First-principles data

MgVI₄ (space group #166), strontium-on-magnesium substitution, 1 of 4 replaced by rVV10 -> total magnetization of the cell 12 μB, maximum atom-resolved spin moment 2.796 μB
TiVZn₄ (space group #123) by DFT-PBEsol -> bulk modulus B 126 GPa
MnCo3B2 (space group Fmm2) by DFT (LDA) -> magnetization M 0.94 μB per atom
MgZnBiSbN₄ (space group #7) by MACE-MPA-0+D3(BJ) (machine-learned potential) (remark: doubtful: it relaxed to a cell whose proportions differ from the given one's by over 8%) -> speed of sound (shear waves, polycrystal) 2.311 km/s, θ_D^el 315.5 K
Mg₃Cd₂Zn₂O₇ (space group #8), silver-on-zinc substitution (site 1 of 2), 1 of 6 replaced by DFT-HSE06 (remark: doubtful) -> computed widest band gap in the vicinity of the Fermi level 1.164 eV
RaAs₂O₆ (112̄0) surface (space group #162), 9.9-Å-thick slab by DFT-r2SCAN -> EA 3.49 eV
Cd₅ZnS₃Se₃ (space group #6) by DFT-r2SCAN -> computed widest band gap in the vicinity of the Fermi level 1.270 eV, computed HOMO-LUMO gap 1.270 eV
MnPt₃ (space group #194) by DFT-r2SCAN -> DOS within ~0.2 eV of E_F 0.775 states/eV per atom, spin polarization near the Fermi level 8.92 %, maximum atom-resolved spin moment 4.150 μB; vs lab value: MnPt3 (phase not stated): ordered moment 3.6 μB (for Mn, 77 K, atomically ordered)
Ca₂HFCl₂ (space group #115) by r²SCAN+D3(BJ) -> Hill shear modulus 31.64 GPa, modulus of elasticity (Hill average) 79.78 GPa, stiffness matrix element C11 107.9 GPa, stiffness matrix element C12 31.35 GPa, stiffness matrix element C13 42.82 GPa, stiffness matrix element C33 62.40 GPa
La₄Ga₂Al (space group #166), copper-on-gallium substitution, 1 of 8 replaced by r²SCAN+rVV10 -> substitution energy E_sub 1.06 eV
Mn3Ni (space group I4/mmm) by MEAM (force field) -> frequency of the lowest Γ-point optical mode (negative values denote imaginary frequencies) 164.5 cm^-1
HfTiMoNi (space group F-43m), neutral Mo vacancy, 32-atom cell, from the pure elements by DFT-r2SCAN -> defect formation energy 0.74 eV
CaAl₄O₇ (space group #15), carbon-on-oxygen substitution (site 1 of 4), 1 of 28 replaced by r²SCAN+D3(BJ) -> computed widest band gap in the vicinity of the Fermi level 1.812 eV, computed HOMO-LUMO gap 1.812 eV
CdI2-type HfSe₂ by r²SCAN+rVV10 -> lattice parameter a 3.757 Å, c 6.201 Å; vs lab value: a = 3.75 Å (hexagonal)
Co4Pd8NiPt3 (space group R3m) by DFT-PBEsol -> V/N 13.5 Å³ per atom
KVSe₂ (112̄0) surface (space group #194), 3.5-Å-thick slab by DFT-PBEsol (remark: doubtful: the cells may differ in a second way, such as a distortion that only some of them made, so their differences needn't come from the stated change) -> work function 3.40 eV
Y4Co3Zn (space group Pmm2), neutral Zn-on-Co antisite (site 2 of 3), 32-atom cell by DFT-r2SCAN -> DOS within ~0.4 eV of E_F 0.806 states/eV per atom, spin polarization near the Fermi level -28.19 %, total magnetization of the cell 5.568 μB, maximum atom-resolved spin moment 1.537 μB
SrB2C2 (space group P4/mbm) by DFT-r2SCAN -> V/N 11.9 Å³ per atom
SrAs₂S₄ (space group #1), neutral sulfur vacancy (site 3 of 4), 35-site supercell by DFT-HSE06 -> computed widest band gap in the vicinity of the Fermi level 2.152 eV, computed HOMO-LUMO gap 2.152 eV
L1₁-ordered PtCu by DFT-r2SCAN -> DOS within ~0.4 eV of E_F 0.491 states/eV per atom
Ti5NbC2N4 (space group P3m1), neutral C vacancy (site 2 of 2), 48-atom cell, from the pure elements by DFT-r2SCAN -> defect formation energy 1.33 eV
HfTiS₂Se₂ (space group #6), 2D form, 2-layer-thick film by HSE06+D3 -> energy of cleavage 0.28 J m⁻²
Mg3Al2Se6 (space group R3), neutral Al interstitial, 33-atom cell, from the pure elements by DFT-PBEsol -> defect formation energy 1.78 eV
Ni₂Si (010) surface (space group #59), 5.6-Å-thick slab by HSEsol -> computed energy band gap 0.00 eV; vs lab value: bulk Ni2Si (Pnma): band gap 0 eV (metallic, no gap)
Cu₂GeSSe₂ (space group #36) by DFT-r2SCAN -> electron effective mass m* 0.07 mₑ
L12 FePd₃, antimony-on-iron substitution, 25% Sb substitution by LDA (VWN) -> DOS within ~0.4 eV of E_F 1.008 states/eV per atom, spin polarization near the Fermi level -46.87 %, total magnetization of the cell 12.5 μB, maximum atom-resolved spin moment 3.251 μB
LaGe (100) surface (space group #63), 11.3-Å-thick slab by HISS -> DOS within ~0.2 eV of E_F 0.579 states/eV per atom
Li₂RhGa (space group #216), neutral lithium vacancy (next to 4 Ga and 4 Li), 32-atom supercell, elemental reference states by SCAN+rVV10 (remark: doubtful: the cell isn't fully relaxed) -> defect formation energy 1.26 eV
Ag₄CoIr₃Te₈ (space group #166) by DFT-PBEsol -> stiffness matrix element C44 5.42 GPa, ω_max(Γ) of the simulation cell 254.4 cm^-1, isotropic Poisson ratio (VRH) 0.391
Zn₄In₄GaGe₃ (space group #1) by DFT-HSE06 (remark: doubtful: the reference from which the result counts may be unsound) -> mixing enthalpy with respect to C2/m ZnInGa and C2/m ZnInGe -1.663 meV atom⁻¹
TaPd₈ (100) surface (space group #139), 12.4-Å-thick slab by v2-sregTM -> DOS within ~0.2 eV of E_F 0.884 states/eV per atom
La₃GaO₆ (space group #36), hydrogen-on-oxygen substitution (site 1 of 4), 1 of 24 replaced by r²SCAN+rVV10 -> total magnetization of the cell 1 μB, maximum atom-resolved spin moment 0.082 μB